Calculated properties

compound & space group & case & theory & result \\
\hline
RhCuLa2O6 & R-3 & element: Cu & PBEsol+U+V (U and V by linear response) & maximum local magnetic moment (PBEsol+U+V) 0.78 Bohr magnetons \\
ZnNi4Zr & F-43m & - & r²SCAN & volume per atom 12.6 A^3/atom \\